dititanium nitride in #136, zirconium-on-titanium substitution; r²SCAN; magnetic moment on the Zr atom: 0 μB; V_rel: 6.1 Å3; shortest Zr-N interatomic distance: 2.16 angstrom